First-principles data

With HSE06, we obtain for interstitial H near the interface of HfO2 on Ga-terminated GaAs(001) (0.1 Å into the amorphous HfO2 from interface 2, the lower cation-terminated (001) face of GaAs against HfO2, bonded to 1 O at charge +1, bonded to 1 Ga + 1 Hf at charge -1) (remark: one site in one model; one charge is only metastable; the H stays a proton, with its electrons on the stack's own atoms; this method missed its lab check; includes rebonding) a vertical level above valence band of GaAs (charge 0 to +1) of 0.18 eV, a relaxation energy after the vertical transition (charge 0 to +1) of 1.33 eV and a mass-weighted displacement ΔQ between the charge states (+1/0) of 11.4 amu^½ Å.